First-principles data

According to r²SCAN, Sc5TiCu6 [Immm] has a mean atoms-in-molecules (AIM) basin volume for Sc of 11.6 Å³, a mean atoms-in-molecules (AIM) basin volume for Ti of 11.2 Å³ and a mean atoms-in-molecules (AIM) basin volume for Cu of 21.4 Å³.